Computed values

r2SCAN+rVV10 run on α-cristobalite-type SiO2(101) with 4.9 CH3/nm² attached to surface silicon atoms, surface C atom (bonded to 3 H, and to O of the adsorbate; 0.9 Å above the adsorbate-free surface's top heavy atom) beside reacted O2 (turned into CH3O2 (with CH3 from the slab, on Si)), surface coverage 0.61 nm⁻² (remark: other products may be lower) finished: bond length C-H = 1.09 Å, bond length C-O (to the adsorbate) = 1.41 Å